Within HSE06 on r2SCAN geometries, a Ga atom (bonded to 6 O; to 5 O without the defect; 2.67 Å from the defect) at interstitial H (charge -1; as a hydroxyl; nearest metals Ga at 2.3 Å, Ga at 2.7 Å, Ga at 2.7 Å, Ga at 2.7 Å and In at 2.8 Å) in amorphous InGaO_x (In/Ga = 1/5) (remark: such values missed their lab check; a learned potential made the glass; metals trap two of the electrons, and in HSE06 such forms are almost never as stable as charge +1; includes a lasting rearrangement of the glass) is found to have a ⁷¹Ga C_Q of 25.3 MHz.
A Ga atom (bonded to 5 O; to 4 O without the defect; 2.32 Å from the defect) at interstitial H (charge +1; as a hydroxyl; nearest metals Ga at 2.3 Å, Ga at 2.3 Å, Ga at 2.5 Å, Ga at 3.3 Å and Ga at 3.3 Å) in amorphous GaZnO_x (Ga/Zn = 5/1) was studied in HSE06 on r2SCAN geometries (remark: such values missed their lab check; a learned potential made the glass), where its ⁷¹Ga C_Q equals 16.2 MHz.
A Ga atom (bonded to 4 O; 3.43 Å from the defect) at an O vacancy (charge +2; the missing O was bonded to 2 In and 1 Ga; nearest metals Ga at 2.0 Å, In at 2.5 Å, In at 3.0 Å, In at 3.2 Å and Ga at 3.4 Å) in amorphous InGaO_x (In/Ga = 3/1) was studied in r2SCAN (remark: such values missed their lab check; a learned potential made the glass; includes a lasting rearrangement of the glass), where its ⁷¹Ga C_Q equals 19.7 MHz and its quadrupolar asymmetry equals 0.22.
A Ga atom (bonded to 5 O; 3.71 Å from the defect) at an O vacancy holding one H (charge +1; as H on metal; the missing O was bonded to 2 In and 2 Ga; nearest metals Ga at 2.0 Å, In at 2.0 Å, In at 2.2 Å, Ga at 2.5 Å and Ga at 3.7 Å) in amorphous In-Ga oxide (In:Ga = 2:1) was studied in r2SCAN (remark: such values missed their lab check; a learned potential made the glass), where its ⁷¹Ga C_Q equals 11.5 MHz and its quadrupolar asymmetry equals 0.37.
A Ga atom (bonded to 5 O; to 4 O without the defect; 3.01 Å from the defect) at an O vacancy holding two H (charge 0; as two H on metals; the missing O was bonded to 3 Ga; nearest metals Ga at 1.9 Å, Ga at 2.3 Å, Ga at 2.7 Å, Ga at 3.0 Å and Ga at 3.3 Å) in amorphous In-Ga oxide (In:Ga = 1:2) was studied in LAK on r2SCAN geometries (remark: such values missed their lab check; a learned potential made the glass; includes a lasting rearrangement of the glass), where its ⁷¹Ga C_Q equals 31.2 MHz.
Within r2SCAN with semicore states, a Ga atom (bonded to 4 O at 1.77 to 1.91 Å) in amorphous GaZnO_x (Ga/Zn = 1/1) (pristine structure from quench run 8) (remark: such values missed their lab check; a learned potential made the glass) is found to have a ⁷¹Ga C_Q of -19.2 MHz.
Within HSE06 on r2SCAN geometries, a Ga atom (bonded to 4 O; 3.54 Å from the defect) at interstitial H (charge -1; as H on metal; nearest metals In at 1.8 Å, In at 2.2 Å, Ga at 2.7 Å, Zn at 2.8 Å and Ga at 2.9 Å) in a-In–Ga–Zn–O with cation ratio In:Ga:Zn = 2:1:2 (remark: such values missed their lab check; a learned potential made the glass; usually not the lowest form at this charge) is found to have a ⁷¹Ga C_Q of -8.5 MHz.
Within HSE06 on r2SCAN geometries, a Ga atom (bonded to 5 O; 3.89 Å from the defect) at an O vacancy with one H 2.7 Å away (charge -1; as H on metal; the missing O was bonded to 1 In and 3 Zn; the metals nearest to the vacant site are In at 1.4 Å, Zn at 2.2 Å, Zn at 2.4 Å, Zn at 3.0 Å and In at 3.2 Å) in InGaZnO₄ in the amorphous state (remark: such values missed their lab check; a learned potential made the glass; metals trap two of the electrons, and in HSE06 such forms are almost never as stable as charge +1; includes a lasting rearrangement of the glass) is found to have a ⁷¹Ga C_Q of 10.1 MHz.
Within r2SCAN, a Ga atom (bonded to 4 O; 2.23 Å from the defect) at interstitial H (charge +1; as a hydroxyl; nearest metals Ga at 2.2 Å, Ga at 2.4 Å, Ga at 2.6 Å, Ga at 3.1 Å and Zn at 3.3 Å) in amorphous GaZnO_x (Ga/Zn = 2/1) (remark: such values missed their lab check; a learned potential made the glass) is found to have a ⁷¹Ga C_Q of -11.1 MHz and a quadrupolar asymmetry of 0.71.
Within LAK on r2SCAN geometries, a Ga atom (bonded to 4 O; 3.40 Å from the defect) at an O vacancy (charge +2; the missing O was bonded to 2 In and 1 Ga; nearest metals In at 2.1 Å, In at 2.4 Å, Ga at 2.8 Å, Ga at 3.1 Å and Zn at 3.3 Å) in a-In–Ga–Zn–O with cation ratio In:Ga:Zn = 2:3:1 (remark: such values missed their lab check; a learned potential made the glass; includes a lasting rearrangement of the glass) is found to have a ⁷¹Ga C_Q of 16.0 MHz.
Within r2SCAN, a Ga atom (bonded to 4 O; 2.90 Å from the defect) at interstitial H (charge -1; as a hydroxyl; nearest metals Ga at 2.5 Å, Zn at 2.6 Å, Zn at 2.6 Å, Zn at 2.9 Å and Ga at 2.9 Å) in a-In–Ga–Zn–O with cation ratio In:Ga:Zn = 1:1:4 (remark: such values missed their lab check; a learned potential made the glass; it may ionize in a larger cell; metals trap two of the electrons, and in HSE06 such forms are almost never as stable as charge +1) is found to have a ⁷¹Ga C_Q of 8.5 MHz and a quadrupolar asymmetry of 0.07.
Within LAK on r2SCAN geometries, a Ga atom (bonded to 4 O; 3.54 Å from the defect) at an O vacancy holding one H (charge -1; as H on metal; the missing O was bonded to 2 In and 2 Zn; nearest metals In at 1.7 Å, In at 2.1 Å, Zn at 2.3 Å, Zn at 2.3 Å and In at 3.2 Å) in a-In–Ga–Zn–O with cation ratio In:Ga:Zn = 4:2:3 (remark: such values missed their lab check; a learned potential made the glass; metals trap two of the electrons, and in HSE06 such forms are almost never as stable as charge +1) is found to have a ⁷¹Ga C_Q of 16.1 MHz.
Within LAK on r2SCAN geometries, a Ga atom (with a share of the trapped electrons; neighbours O at 1.92, 2.03, 2.10 and 2.14 Å; nearest metal Ga at 2.52 Å; 2.58 Å from the defect) at an O vacancy holding one H (charge -1; as H on metal; the missing O was bonded to 3 Ga; nearest metals Ga at 2.0 Å, Ga at 2.0 Å, Ga at 2.6 Å, Ga at 2.7 Å and Ga at 3.0 Å) in Ga₂O₃ in the amorphous state (remark: such values missed their lab check; a learned potential made the glass; metals trap two of the electrons; the sign means little, as η is near 1) is found to have a ⁷¹Ga C_Q of 27.1 MHz and a quadrupolar asymmetry of 0.92.
Within HSE06 on r2SCAN geometries, a Ga atom (bonded to 5 O; to 4 O without the defect; 3.85 Å from the defect) at interstitial H (charge -1; as H on metal; nearest metals Zn at 1.7 Å, Zn at 1.9 Å, Zn at 2.5 Å, Zn at 2.8 Å and Zn at 3.1 Å) in a-In–Ga–Zn–O with cation ratio In:Ga:Zn = 2:1:3 (remark: such values missed their lab check; a learned potential made the glass; usually not the lowest form at this charge; includes a lasting rearrangement of the glass) is found to have a ⁷¹Ga C_Q of -7.9 MHz.
Within HSE06 on r2SCAN geometries, a Ga atom (bonded to 5 O; 2.79 Å from the defect) at interstitial H (charge +1; as a hydroxyl; nearest metals Ga at 2.4 Å, Ga at 2.4 Å, Ga at 2.8 Å, Zn at 2.9 Å and Ga at 3.0 Å) in a-In–Ga–Zn–O with cation ratio In:Ga:Zn = 1:4:1 (remark: such values missed their lab check; a learned potential made the glass) is found to have a ⁷¹Ga C_Q of -17.9 MHz.
Within r2SCAN, a Ga atom (bonded to 5 O; 3.00 Å from the defect) at an O vacancy with one H 2.6 Å away (charge -1; as H on metal; the missing O was bonded to 2 In and 1 Ga; the metals nearest to the vacant site are Ga at 1.6 Å, In at 1.9 Å, In at 2.0 Å, Ga at 3.6 Å and In at 3.7 Å) in amorphous InGaO_x (In/Ga = 1/1) (remark: such values missed their lab check; a learned potential made the glass; metals trap two of the electrons, and in HSE06 such forms are almost never as stable as charge +1) is found to have a ⁷¹Ga C_Q of 10.6 MHz and a quadrupolar asymmetry of 0.44.